Crystal & Space group & Theory & Density of states N(E) averaged over approximately EF ± 0.2 eV [states/eV per atom] \\
\hline
MoCS & Cmc21 & r2SCAN & 0.196 \\